Simulation summary

Compound	Case	Functional	Remark	⁴⁷Ti QCC [MHz]
rutile (titanium dioxide)	Tc incorporated on the Ti sublattice, charge 0, spin 3/2, about D2h symmetry, nucleus: Ti with 6 O at 1.92 to 1.99 Å, 3.57 Å from the atom with the most spin, mean of 4 alike	PBEsol on HSE06 geometries	not checked against measurements	-14.2